PtWSe4 [R-3m] | OFR2 (remark: doubtful: it includes the strain energy of another functional's geometry) | E_f: -0.3 eV atom⁻¹
Ba2PdS [Imma, orthorhombic] | LDA (remark: doubtful: it includes the strain energy of another functional's geometry) | energy relative to the ordered R-3m structure: -10.29 meV per atom